Computed values

At the r2SCAN+rVV10 level, a freestanding (001)-oriented monoclinic Hf0.5Zr0.5O2 (P21/c) thin film with a thickness of 2 cation layers (alternating Hf and Zr planes, 2 O per surface per 27 Å² cell replaced by 2 F each) (remark: not checked against measurements) shows an absolute value of the vacuum-level discontinuity across the film of 0.06 eV.
At the PBEsol on r2SCAN+rVV10 geometries level, a free-standing (100) film of 8 cation layers cut from anatase (I41/amd) TiO2 (2×1 cell, with 4 NH3 taken up on each face per 72 Å² cell) (remark: not checked against measurements; sensitive to the arrangement of H) shows an absolute value of the vacuum-level discontinuity across the film of 0.00 eV.
According to r2SCAN on r2SCAN+rVV10 geometries, an unsupported (110) nanosheet comprising 8 cationic layers of orthorhombic Pca21-HfO2 (polar axis [001], 1 added O (peroxo) per side per 36 Å² cell) (remark: not checked against measurements) has an absolute value of the vacuum-level discontinuity across the film of 0.01 eV.